DFT-r2SCAN predicts that AgSc(SeO3)2 in Pnma has a hole eff. mass (b direction) of 1.9 m_e.

DFT-r2SCAN gives Ti6Sn2ON in C2/m a Drude plasma frequency of 2.61 eV, a v_F,rms of 2.40 ×10⁵ m/s, a ρλ of 19.1 ×10⁻¹⁶ Ω m², a minimum plasma energy ħω_p of 2.27 eV, a plasma frequency along the direction where it is highest of 2.87 eV and a figure of merit ρλ along the optimal transport axis of 16.7 ×10⁻¹⁶ Ω m².

r2SCAN+rVV10 gives KLiHfTe3 in P21/m an energy above the convex hull of 1 meV/atom, an atomization energy per atom of 3.92 eV per atom, a mass density of 5.43 g/cc and a ΔH_f (incl. SOC) of -1.127 eV per atom.

r2SCAN+rVV10 shifted to the HSE06 gap predicts that Ni2In-type rubidium sulfide has an E_onset (direct absorption, α = 1/μm) of 3.54 eV, a calculated E_onset − E_g of 0.43 eV, an E_onset (direct absorption, α = 10/μm) of 4.39 eV, an α at 589 nm (direct transitions only) of 0.00 per μm and an ideal solar conversion efficiency of a 0.5 micron thick PV cell without phonon-assisted absorption of 1.9 %.

DFT-r2SCAN predicts that Tl3(SeO4)F in P-43m has a calculated E_g (direct) of 3.30 eV and a calculated band-gap energy (incl. SOC) of 2.67 eV.

DFT-r2SCAN gives MgNi4B in P6/mmm a hyperbolic window width of 0.00 eV and an average interband ε₂ between 800 and 2500 nm of 43.

DFT-r2SCAN predicts that LaMn2GeN in Cmcm has a minimum Mn–N interatomic distance of 1.92 Å, a minimum Mn–Ge interatomic distance of 2.55 Å and a minimum La–N interatomic distance of 2.73 Å.

DFT-r2SCAN predicts that K9Sm3Si12O32F2 in P-1 has a minimum Si–O interatomic distance of 1.58 Å, a minimum Sm–O interatomic distance of 2.28 Å, a minimum K–F interatomic distance of 2.57 Å and a minimum K–O interatomic distance of 2.73 Å.